Calculated properties

crystal	symmetry	case	theory	remark	A_iso(⁶⁹Ga) [MHz]	⁶⁹Ga anisotropic hyperfine parameter b (A∥ = a + 2b) [MHz]
GaN (gallium nitride)	-	defect pair of Ca incorporated on the Ga sublattice and the H interstitial, charge +1, spin 1/2, about C1 symmetry, nucleus: Ga with 4 N at 1.93 to 1.95 Å, 4.69 Å from the atom with the most spin	hybrid DFT (HSE06)	the isotropic part lacks core polarization	-12.6	3.19
β-gallium(III) oxide	C2/m	defect pair of Ge incorporated on the Ga sublattice and an O interstitial, charge 0, spin 1/2, on the Ga site with 4 O at a mean 1.84 Å, about C1 symmetry, nucleus: Ga with 6 O at 1.93 to 2.07 Å, 2.89 Å from the atom with the most spin	r2SCAN on HSE06 geometries	this charge is never the stable one; the isotropic part lacks core polarization; in a test radical the isotropic part was over 25% off the all-electron value	-25.1	-0.68
GaAs (gallium arsenide)	-	Pt incorporated on the Ga sublattice, charge 0, spin 3/2, about Td symmetry, nucleus: Ga with 4 As at 2.45 to 2.46 Å, 3.99 Å from the atom with the most spin, mean of 12 alike	DD-PBE0 on HSE06 geometries	the ground state is unsure; the isotropic part lacks core polarization	19.9	2.16